First-principles data

Crystal	Symmetry	System	Functional	Remark	Result
wurtzite GaN	#186	+0.5% (0001) biaxial strain	Stillinger-Weber (force field)	-	strain energy per atom 0.737 meV per atom; average in-plane stress (tensile positive) 2.043 GPa
W₄S₃Se₅	#156	under uniaxial strain of +2.25% in the [0001] direction, other dimensions fixed	MACE-MPA-0+D3(BJ) (machine-learned potential)	-	strain energy per atom 2.226 meV per atom; stress along the uniaxial loading direction (positive for tension) 1.491 GPa
rhombohedral Sb	R-3m	-1.5% biaxial strain in the (10-10) plane	PET-OMat-S (machine-learned potential)	-	strain energy per atom 2.215 meV per atom; average in-plane stress (tensile positive) -0.768 GPa
Ga₃In₂AlN₆	#8	+0.5% strain applied along the [100] axis	PET-OMAD-S (machine-learned potential)	-	strain energy per atom 0.209 meV per atom; stress along the uniaxial loading direction (positive for tension) 1.065 GPa
MoWS₄	-	2D sheet, biaxial strain ε∥ = -1.5%	PBEsol	-	strain energy per atom 7.786 meV per atom; mean in-plane stress (σxx + σyy)/2 (negative in compression) -2.871 N/m
Hf₄CN₂	#119	-1.6% (100) biaxial strain	PBEsol	doubtful	strain energy per atom 8.817 meV per atom
GeSi₇	#160	-1% (0001) biaxial strain	Tersoff (force field)	-	strain energy per atom 2.724 meV per atom; average in-plane stress (tensile positive) -2.166 GPa
InGa3SeS3	P3m1	+0.8% biaxial strain in the (0001) plane	LDA	-	strain energy per atom 1.081 meV per atom; average in-plane stress (tensile positive) 0.987 GPa
MgPb2Se2Te	Imm2	+1.5% biaxial strain in the (010) plane, other dimensions held	MACE-MPA-0 (machine-learned potential)	-	strain energy per atom 4.601 meV per atom; average in-plane stress (tensile positive) 1.614 GPa
Pb₄PtRh	#67	under uniaxial strain of +2% in the [100] direction, other dimensions fixed	MACE-MPA-0 (machine-learned potential)	-	strain energy per atom 3.203 meV per atom; stress along the uniaxial loading direction (positive for tension) 2.105 GPa
Zr₃N₂O₃	#36	+0.75% (001) biaxial strain	MACE-MPA-0 (machine-learned potential)	-	strain energy per atom 1.606 meV per atom; average in-plane stress (tensile positive) 2.303 GPa
Al₃InSc₂N₆	#38	+1% (001) biaxial strain	PET-OMAD-S (machine-learned potential)	-	strain energy per atom 2.113 meV per atom; average in-plane stress (tensile positive) 3.346 GPa